{"compound": "Y2Zn4GaAl3", "space_group": "P-4m2", "system": "neutral Y vacancy, 30-atom cell, from the pure elements", "method": "PET-MAD-S 1.6 (machine-learned potential)", "defect formation enthalpy ΔH_f [eV]": 3.56}
{"compound": "monoclinic Hf₃Co₄Ge₄", "space_group": "C2/m", "system": "Ti at the Hf position (6-fold site), site fraction 1/9", "method": "optB88-vdW", "density of states within about 0.4 eV of the Fermi energy [states/eV per atom]": 0.703}
{"compound": "orthorhombic YTaN₂O", "space_group": "Pmc2₁", "method": "r2SCAN meta-GGA", "m_h* (harmonic average over directions) [m0]": 0.910, "Voigt–Reuss–Hill shear modulus [GPa]": 73.52, "modulus of elasticity (Hill average) [GPa]": 194.5, "ν_H": 0.323, "polycrystalline longitudinal elastic wave velocity v_l [km s⁻¹]": 5.923, "polycrystalline shear wave velocity [km s⁻¹]": 3.031}
{"compound": "tetragonal MoNiCu₂(110) surface", "space_group": "P4mm", "system": "3.7 Å thick film", "method": "DFT (PBEsol)", "surface energy γ [J/m²]": 2.30}
{"compound": "TeSe₂", "system": "Ta at the Te position in a sheet, site fraction 1/16", "method": "HSE06 hybrid DFT", "work function [eV]": 5.09}
{"compound": "MgLa2Zn3In4", "space_group": "C222", "system": "Ag substituting for In (site 2 of 3), 1 in 12", "method": "HSE06 hybrid DFT", "density of states within about 0.4 eV of the Fermi energy [states/eV per atom]": 0.307}
{"compound": "TaNbMoP3", "space_group": "P3m1", "system": "Hf substituting for Ta, 1 in 4", "method": "r2SCAN meta-GGA", "lattice parameter along the a axis [Å]": 3.304, "cell length c [Å]": 9.856, "⟨d_NN⟩ (dopant site, 6-fold coordination) [Å]": 2.576, "ΔV_atom/V_atom [%]": 0.978}
{"compound": "monoclinic Mn₃ReO₆", "space_group": "P2₁/c", "method": "TASK", "remark": "not the ground state; doubtful: the cells may be in different spin or electronic states, so their differences needn't come from the stated change", "total magnetic moment per atom [μB per atom]": 1.40}
{"compound": "BaSrPt", "space_group": "F-43m", "system": "Al substituting for Pt, 1 in 8", "method": "r2SCAN+rVV10", "remark": "doubtful: the moment doesn't fit the electron count, so bands are partly filled on this k-mesh", "net μ_spin per cell [μ_B]": 1.75, "largest on-site spin moment [μ_B]": 0.324}
{"compound": "rhombohedral CaIr₂RhAl₄", "space_group": "R3̄m", "method": "PET-OMat-S (machine-learned potential)", "atomic volume [Å3/atom]": 17.1}
{"compound": "tetragonal Sr₄Sb₂O(100) surface", "space_group": "I4mm", "system": "9.9 Å thick film", "method": "r2SCAN meta-GGA", "electron affinity [eV]": 2.20}
{"compound": "monoclinic Ti₃InN", "space_group": "C2/m", "method": "vdW-DF-cx", "density of states within about 0.2 eV of the Fermi energy [states/eV per atom]": 0.671}
{"compound": "tetragonal Ir₂ZnGa", "space_group": "P4/mmm", "method": "MACE-MPA-0 (machine-learned potential)", "elastic constant C44 [GPa]": 102.6, "ν_H": 0.333, "polycrystalline longitudinal elastic wave velocity v_l [km s⁻¹]": 4.696, "polycrystalline shear wave velocity [km s⁻¹]": 2.349, "Debye temperature derived from elastic moduli [K]": 325.7}
{"compound": "monoclinic In₆GaSn₂(100) surface", "space_group": "C2/m", "system": "18.6 Å thick film", "method": "HSE06 hybrid DFT", "calculated band-gap energy [eV]": 0.00}
{"compound": "orthorhombic Ba₂InGaO₅", "space_group": "Ima2", "method": "MACE-MPA-0 (machine-learned potential)", "formation energy from the elements [eV/atom]": -2.34}
{"compound": "BaLaCuSe3", "space_group": "Pnma", "system": "Sr substituting for La, 1 in 8", "method": "DFT (PBEsol)", "energy of substitution [eV]": 1.48}
{"compound": "tetragonal FeCoNi(110) surface", "space_group": "P4/mmm", "system": "3.5 Å thick film", "method": "r2SCAN meta-GGA", "density of states within about 0.2 eV of the Fermi energy [states/eV per atom]": 0.836, "degree of spin polarisation around E_F [%]": -64.62, "largest on-site spin moment [μ_B]": 3.127}
{"compound": "rhombohedral InNiF₆(101̄0) surface", "space_group": "R3̄", "system": "5.8 Å thick film", "method": "DFT (PBEsol)", "VBM depth below vacuum [eV]": 8.46}
{"compound": "trigonal MoP", "space_group": "P3m1", "system": "Au at the Mo position, site fraction 1/18", "method": "HSE06 hybrid DFT", "density of states within about 0.4 eV of the Fermi energy [states/eV per atom]": 0.268}
{"compound": "tetragonal ordered Ba₀.₅Sr₀.₅RuO₃(100) surface", "space_group": "I4̄2m", "system": "5.6 Å thick film", "method": "MACE-MPA-0 (machine-learned potential)", "surface energy γ [J/m²]": 0.87}
{"compound": "monoclinic PtPdTe₄(110) surface", "space_group": "C2/m", "system": "4.0 Å thick film", "method": "HISS", "remark": "doubtful: it includes the strain energy of another functional's geometry", "surface energy γ [J/m²]": 0.48}
{"compound": "cubic RbNa₂Bi(110) surface", "space_group": "Fm3̄m", "system": "14.1 Å thick film", "method": "PET-MAD-S 1.6 (machine-learned potential)", "surface energy γ [J/m²]": 0.32}
{"compound": "hexagonal TaWS₂Te₂", "space_group": "P6̄m2", "system": "Nb at the Ta position, 11.1% Nb-doped", "method": "r2SCAN+D3(BJ)", "remark": "doubtful: the cells may differ in a second way, such as a distortion that only some of them made, so their differences needn't come from the stated change", "density of states within about 0.4 eV of the Fermi energy [states/eV per atom]": 0.579}
{"compound": "hexagonal CsRbNaAs", "space_group": "P6₃mc", "method": "HSEsol", "remark": "doubtful: it includes the strain energy of another functional's geometry", "energy relative to the composition-weighted average of Rb₂NaAs and Cs₂NaAs in their P63/mmc forms [meV per atom]": 5.787}